Calculated properties

At the AM05 level, TiMo3C2N2 [#156] (remark: doubtful: it includes the strain energy of another functional's geometry) shows a mixing enthalpy with respect to P-6m2 TiMo3N4 and P-6m2 TiMo3C4 of -46.78 meV per atom.